Computed values

We ran r²SCAN on a (010) slab of zinc germanium dinitride (ZnGeN2) [Pmc2_1] and found that its surface energy is 1.25 J/m2.
We ran r2SCAN+rVV10 on BiRhS [P2_13] and found that its shear modulus is 69 GPa and its Young's modulus is 175 GPa.
When Pb2Re2O9 [I-4] is calculated with r²SCAN, the shear modulus is 5 GPa and the Young's modulus is 12 GPa.
We ran r2SCAN+rVV10 on Ba2PrAsS2 [I4/mmm] (remark: 4f moments left out) and found that its net moment is 0.00 μB/atom.